Calculated properties

| formula | space group | functional | result |
|---|---|---|---|
| orthorhombic dilithium tungstate | P2_12_12_1 | HSE06 | calculated Eg (direct) 4.04 eV |
| Mo3Se2S4 | Cmcm | HSE06 | calculated Eg (direct) 1.53 eV |
| Ba2MgTeO6 | Fm-3m | HSE06 | calculated Eg (direct) 4.11 eV; density 6.48 g cm⁻³; signed distance to the hull of all other phases (positive above) -70 meV per atom |
| rhombohedral KCs2SbF6 | R3m | HSE06 | calculated Eg (direct) 5.67 eV |
| monoclinic MgSbS2Br | C2/m | HSE06 | calculated Eg (direct) 2.75 eV |
| Ruddlesden-Popper Cd2Rb3Cl7 | - | HSE06 | calculated Eg (direct) 4.52 eV |
| cubic LuLiCs2Cl6 | Fm-3m | HSE06 | calculated Eg (direct) 6.72 eV |
| cubic PtCs2H6 | Fm-3m | HSE06 | calculated Eg (direct) 4.86 eV |